Calculated properties

Ca4AsBiO (I4mm) / r²SCAN (remark: doubtful) / c-axis lattice thermal conductivity at 300 K 2.151 W/(m·K)